First-principles data

Compound; Case; Method; Remark; Result
a-In–Ga–Zn–O with cation ratio In:Ga:Zn = 5:1:3; "In atom (bonded to 6 O; 3.81 Å from the defect) at an O vacancy (charge 0; the missing O was bonded to 3 In and 1 Zn; nearest metals In at 1.7 Å, In at 1.8 Å, In at 2.7 Å, Zn at 2.7 Å and In at 3.6 Å)"; HSE06 on r²SCAN geometries; "such values missed their lab check, which had only other elements; a learned potential made the glass"; quadrupole coupling C_Q of ¹¹⁵In 33 MHz
a-In–Ga–Zn–O with cation ratio In:Ga:Zn = 2:1:2; In atom (bonded to 5 O at 2.07 to 2.27 Å), quenched structure 1, no defects; HSE06 on r²SCAN geometries; "such values missed their lab check, which had only other elements; a learned potential made the glass"; quadrupole coupling C_Q of ¹¹⁵In 219 MHz
InGaZnO₄ (amorphous, low density, 5.24 g/cm³); In atom (bonded to 5 O at 2.07 to 2.20 Å), quenched structure 7, no defects; LAK on r²SCAN geometries; "such values missed their lab check, which had only other elements; a learned potential made the glass"; quadrupole coupling C_Q of ¹¹⁵In -85 MHz
a-In–Ga–Zn–O with cation ratio In:Ga:Zn = 3:1:1; "In atom (bonded to 5 O; to 6 O without the defect; 2.69 Å from the defect) at an O vacancy (charge 0; the missing O was bonded to 2 In and 1 Zn; nearest metals In at 2.0 Å, Zn at 2.1 Å, In at 2.6 Å, In at 2.7 Å and Ga at 3.4 Å)"; HSE06 on r²SCAN geometries; "such values missed their lab check, which had only other elements; a learned potential made the glass; it may ionize in a larger cell"; quadrupole coupling C_Q of ¹¹⁵In 171 MHz
a-In–Ga–Zn–O with cation ratio In:Ga:Zn = 2:3:1; "In atom (bonded to 6 O; 3.02 Å from the defect) at interstitial H (charge -1; as H on metal; nearest metals Ga at 1.6 Å, Zn at 1.7 Å, Ga at 2.5 Å, Ga at 3.0 Å and In at 3.0 Å)"; DFT (r2SCAN); "such values missed their lab check, which had only other elements; a learned potential made the glass; usually not the lowest form at this charge; includes a lasting rearrangement of the glass"; "quadrupole coupling C_Q of ¹¹⁵In -153 MHz; field-gradient asymmetry η 0.32"
a-In–Ga–Zn–O with cation ratio In:Ga:Zn = 3:1:2; In atom (bonded to 5 O at 2.14 to 2.24 Å), quenched structure 1, no defects; HSE06 on r²SCAN geometries; "such values missed their lab check, which had only other elements; a learned potential made the glass"; quadrupole coupling C_Q of ¹¹⁵In 234 MHz
a-In–Ga–Zn–O with cation ratio In:Ga:Zn = 4:2:3; "In atom (bonded to 5 O; 3.22 Å from the defect) at interstitial H (charge +1; as a hydroxyl; nearest metals In at 2.6 Å, In at 2.7 Å, Zn at 2.9 Å, In at 3.2 Å and In at 3.3 Å)"; LAK on r²SCAN geometries; "such values missed their lab check, which had only other elements; a learned potential made the glass"; quadrupole coupling C_Q of ¹¹⁵In 273 MHz
a-In–Ga–Zn–O with cation ratio In:Ga:Zn = 2:2:1; In atom (bonded to 5 O at 2.04 to 2.30 Å), quenched structure 5, no defects; DFT (r2SCAN); "such values missed their lab check, which had only other elements; a learned potential made the glass"; "quadrupole coupling C_Q of ¹¹⁵In -147 MHz; field-gradient asymmetry η 0.84"
amorphous In-Ga-Zn oxide (In:Ga:Zn = 1:3:2); "In atom (bonded to 5 O; 3.95 Å from the defect) at interstitial H (charge +1; as a hydroxyl; nearest metals Zn at 2.4 Å, Zn at 2.5 Å, Ga at 2.6 Å, Zn at 2.7 Å and In at 2.7 Å)"; DFT (r2SCAN); "such values missed their lab check, which had only other elements; a learned potential made the glass"; "quadrupole coupling C_Q of ¹¹⁵In -168 MHz; field-gradient asymmetry η 0.75"
amorphous oxide of In and Ga in the atomic ratio 3:1; In atom (bonded to 6 O at 2.11 to 2.50 Å), quenched structure 3, no defects; r²SCAN with semicore states; "such values missed their lab check, which had only other elements; a learned potential made the glass"; quadrupole coupling C_Q of ¹¹⁵In 246 MHz
amorphous oxide of In and Zn in the atomic ratio 5:1; "In atom (bonded to 6 O; to 5 O without the defect; 3.94 Å from the defect) at an O vacancy (charge +2; the missing O was bonded to 2 In and 1 Zn; nearest metals In at 1.9 Å, Zn at 2.0 Å, In at 2.2 Å, In at 3.0 Å and In at 3.2 Å)"; DFT (r2SCAN); "such values missed their lab check, which had only other elements; a learned potential made the glass; the structure isn't a minimum in HSE06"; "quadrupole coupling C_Q of ¹¹⁵In 193 MHz; field-gradient asymmetry η 0.77"
amorphous oxide of In and Zn in the atomic ratio 1:1; In atom (bonded to 5 O at 2.05 to 2.23 Å), quenched structure 4, no defects; DFT (r2SCAN); "such values missed their lab check, which had only other elements; a learned potential made the glass"; "quadrupole coupling C_Q of ¹¹⁵In 403 MHz; field-gradient asymmetry η 0.19"
a-In–Ga–Zn–O with cation ratio In:Ga:Zn = 10:1:1; "In atom (bonded to 6 O; 2.59 Å from the defect) at an O vacancy holding one H (charge +1; as H on metal; the missing O was bonded to 4 In; nearest metals In at 2.1 Å, In at 2.2 Å, In at 2.3 Å, In at 2.6 Å and In at 3.5 Å)"; DFT (r2SCAN); "such values missed their lab check, which had only other elements; a learned potential made the glass"; "quadrupole coupling C_Q of ¹¹⁵In 233 MHz; field-gradient asymmetry η 0.72"
amorphous oxide of In and Ga in the atomic ratio 1:2; In atom (bonded to 5 O at 2.05 to 2.20 Å), quenched structure 2, no defects; DFT (r2SCAN); "such values missed their lab check, which had only other elements; a learned potential made the glass"; "quadrupole coupling C_Q of ¹¹⁵In -250 MHz; field-gradient asymmetry η 0.56"
a-In–Ga–Zn–O with cation ratio In:Ga:Zn = 4:1:1; "In atom (bonded to 5 O; 2.45 Å from the defect) at interstitial H (charge -1; as a hydroxyl; nearest metals In at 2.4 Å, In at 2.4 Å, In at 2.5 Å, In at 2.9 Å and Ga at 3.0 Å)"; LAK on r²SCAN geometries; "such values missed their lab check, which had only other elements; a learned potential made the glass; metals trap two of the electrons, and in HSE06 such forms are almost never as stable as charge +1; includes a lasting rearrangement of the glass"; quadrupole coupling C_Q of ¹¹⁵In 258 MHz
a-In–Ga–Zn–O with cation ratio In:Ga:Zn = 2:1:1; "In atom (bonded to 5 O; 3.88 Å from the defect) at an O vacancy holding two H (charge +2; as one H on metal and a hydroxyl; the missing O was bonded to 1 In, 1 Ga and 2 Zn; nearest metals In at 1.8 Å, Zn at 2.0 Å, Zn at 2.2 Å, Ga at 2.4 Å and Zn at 3.6 Å)"; LAK on r²SCAN geometries; "such values missed their lab check, which had only other elements; a learned potential made the glass"; quadrupole coupling C_Q of ¹¹⁵In -236 MHz
amorphous oxide of In and Zn in the atomic ratio 2:1; "In atom (bonded to 6 O; 3.40 Å from the defect) at an O vacancy (charge +2; the missing O was bonded to 3 In; nearest metals In at 2.1 Å, In at 2.6 Å, In at 3.4 Å, In at 3.5 Å and In at 3.5 Å)"; HSE06 on r²SCAN geometries; "such values missed their lab check, which had only other elements; a learned potential made the glass"; quadrupole coupling C_Q of ¹¹⁵In -280 MHz
amorphous-phase In₂O₃; "In atom (bonded to 6 O; 3.56 Å from the defect) at interstitial H (charge -1; as a hydroxyl; nearest metals In at 2.3 Å, In at 2.6 Å, In at 2.7 Å, In at 2.8 Å and In at 3.0 Å)"; LAK on r²SCAN geometries; "such values missed their lab check, which had only other elements; a learned potential made the glass; it may ionize in a larger cell; metals trap two of the electrons, and in HSE06 such forms are almost never as stable as charge +1; includes a lasting rearrangement of the glass"; quadrupole coupling C_Q of ¹¹⁵In 314 MHz
amorphous oxide of In and Zn in the atomic ratio 1:3; "In atom (bonded to 6 O; 3.28 Å from the defect) at an O vacancy holding one H (charge +1; as H on metal; the missing O was bonded to 1 In and 3 Zn; nearest metals Zn at 1.9 Å, Zn at 1.9 Å, Zn at 2.5 Å, In at 2.7 Å and In at 3.3 Å)"; LAK on r²SCAN geometries; "such values missed their lab check, which had only other elements; a learned potential made the glass; the structure isn't a minimum in HSE06; the sign means little, as η is near 1"; quadrupole coupling C_Q of ¹¹⁵In 154 MHz
amorphous oxide of In and Ga in the atomic ratio 1:1; In atom (bonded to 5 O at 2.01 to 2.44 Å), quenched structure 1, no defects; HSE06 on r²SCAN geometries; "such values missed their lab check, which had only other elements; a learned potential made the glass"; quadrupole coupling C_Q of ¹¹⁵In 186 MHz
a-In–Ga–Zn–O with cation ratio In:Ga:Zn = 1:1:2; "In atom (bonded to 5 O; to 6 O without the defect; 3.61 Å from the defect) at interstitial H (charge -1; as a hydroxyl; nearest metals Ga at 2.5 Å, In at 2.7 Å, Ga at 2.8 Å, In at 3.0 Å and Zn at 3.1 Å)"; DFT (r2SCAN); "such values missed their lab check, which had only other elements; a learned potential made the glass; the structure isn't a minimum in HSE06; metals trap two of the electrons, and in HSE06 such forms are almost never as stable as charge +1; includes a lasting rearrangement of the glass"; "quadrupole coupling C_Q of ¹¹⁵In 266 MHz; field-gradient asymmetry η 0.64"
a-In–Ga–Zn–O with cation ratio In:Ga:Zn = 5:1:6; "In atom (bonded to 6 O; to 5 O without the defect; 3.96 Å from the defect) at an O vacancy holding one H (charge +1; as H on metal; the missing O was bonded to 1 In and 3 Zn; nearest metals Zn at 1.8 Å, In at 2.1 Å, Zn at 2.4 Å, Zn at 2.4 Å and In at 3.6 Å)"; LAK on r²SCAN geometries; "such values missed their lab check, which had only other elements; a learned potential made the glass"; quadrupole coupling C_Q of ¹¹⁵In -182 MHz
a-In–Ga–Zn–O with cation ratio In:Ga:Zn = 2:1:3; "In atom (bonded to 6 O; 3.07 Å from the defect) at interstitial H (charge -1; as H on metal; nearest metals Zn at 1.6 Å, Zn at 1.9 Å, Zn at 2.8 Å, Zn at 3.0 Å and In at 3.1 Å)"; DFT (r2SCAN); "such values missed their lab check, which had only other elements; a learned potential made the glass; the structure isn't a minimum in HSE06; usually not the lowest form at this charge"; "quadrupole coupling C_Q of ¹¹⁵In -239 MHz; field-gradient asymmetry η 0.78"
a-In–Ga–Zn–O with cation ratio In:Ga:Zn = 1:1:4; "In atom (bonded to 5 O; 2.80 Å from the defect) at interstitial H (charge -1; as a hydroxyl; nearest metals Zn at 2.5 Å, Zn at 2.6 Å, In at 2.7 Å, In at 2.8 Å and Zn at 2.9 Å)"; HSE06 on r²SCAN geometries; "such values missed their lab check, which had only other elements; a learned potential made the glass; it may ionize in a larger cell; metals trap two of the electrons, and in HSE06 such forms are almost never as stable as charge +1; the sign means little, as η is near 1"; quadrupole coupling C_Q of ¹¹⁵In -139 MHz